DFT results

compound	system	method	remark	result
amorphous Si3N4 surface with 4.3 NH2 nm⁻² and 4.3 NH nm⁻²	reaction N-H* + SiMe2Cl2 → N-SiMe2Cl* + HCl (SiMe2Cl2 = dichlorodimethylsilane), A = 1.16 nm² per cell	rev-vdW-DF2//r2SCAN+rVV10	r2SCAN+rVV10 missed its lab check on barriers; its edge-sharing tetrahedra may be unusually reactive; one patch of a glass that a learned potential made; the slab has a lower form	activation barrier relative to the adsorbed state 0.58 eV; TS energy relative to separated reactants 0.06 eV
polar o-phase (Pca21) ZrO2 (010) film with 6 layers of metal ions and vacuum on both sides	polar axis [001], NH occupying surface O sites at a coverage of 2 per 27 Å² on each face	r2SCAN+rVV10	not checked against measurements	mean bond length of N bound to 4 cations (inside the film) 2.11 Å; mean Bader charge of N bound to 4 cations (inside the film) -1.64 e